First-principles data

* WSeTe (P-3m1), -1% biaxial strain in the (0001) plane: SevenNet-0+D3(BJ) (machine-learned potential) volume per atom 22.2 Å3/atom